- AlB2-type chromium diboride (10-11) surface [P6/mmm], top layer B, then Cr: r2SCAN meta-GGA workfunction 4.94 eV [measured: CrB2 (P6/mmm): work function = 3.36 eV]
- Ag2MgSSe3Si [Cm], nitrogen on the sulfur site, Δμ at the growth limit of lowest defect ΔH_f: r2SCAN with HSE06 band edges (remark: further charges may be stable) formation energy at the VBM for charge state +1 3.25 eV, formation energy at the VBM for charge state 0 2.97 eV, formation energy at the VBM for charge state -1 3.15 eV